DFT results

Task: estimate the ωB97M-V/C-PCM//B3LYP-D4 result for the reaction in which the F⁻ anion splits the Si–O bond of SiF3–OSn(OH)3 (a cluster model of tin silicate) in water (microsolvated by 3 extra waters, 1 mol/L etchant, associative route) (remark: this method missed its lab check; the change with temperature is unreliable; the metal has fewer neighbors than in many solids, so may react far more easily than its film; the metal may hold too few waters; forms with a further bridge, which can be much lower, were left out).
Answer: log10 of the per-bond transition state theory rate in s⁻¹ at 80 °C in 1 M etchant 8.1